Calculations on NiMg$_{2}$S$_{2}$O$_{2}$ [Cmmm] with BEEF-vdW yield a computed band gap of 0.00 eV. With HSE06, we obtain for a (10$\bar{1}$0) slab of Bi$_{2}$AuMg$_{6}$ [P$\bar{6}$2m] (13.2 Å film) a computed band gap of 0.00 eV.